Hf–O bond cleavage of the Hf(OH)3–OAl(OH)2(H2O) cluster (a doped/mixed HfO2 model) by HF2⁻ in water, 3 further explicit waters, etchant at 1 mol/L, a path on which the metal first binds the new group
functional: ωB97M-V/SMD//B3LYP-D4
remark: this method missed its lab check; includes the metal's uptake of water; the metal may hold too few waters; forms with a further bridge, which can be much lower, were left out
electronic energy at the second saddle point (forming Hf···F bond) with the separated reactants taken as zero: -172.0 kJ/mol
electronic energy change from the separated reactants to transition state 3 (Hf-O bond dissociation): -192.6 kJ/mol

the aqueous oxidation of the Si-C bond of Si(OH)F2-CH3 (a cluster model of a low-k organosilicate) by peracetic acid, 3 further explicit waters, etchant at 1 mol/L, multistep oxidation
functional: ωB97M-V/SMD//B3LYP-D4
remark: this method missed its lab check; probably too high, as this functional overestimates saddles with a long O-O bond
ΔE(TS2) relative to separated reactants, C-O formation with Si-C and O-O cleavage: 77.6 kJ/mol

the aqueous cleavage of the Ti-N bond of Ti(OH)3-NHTi(OH)3 (a cluster model of the oxidised surface of a nitride of Ti) by H3PO4, 3 further explicit waters, etchant at 1 mol/L, a path on which the metal first binds the new group
functional: ωB97M-V/SMD//B3LYP-D4
remark: this method missed its lab check; no saddle was found, so a constrained structure stands in for it; includes the metal's uptake of water; the metal may hold too few waters; forms with a further bridge, which can be much lower, were left out
electronic energy ΔEel of the second TS (H transfer with rupture of the Ti–N bond) referenced to the infinitely separated reactants: -122.7 kJ/mol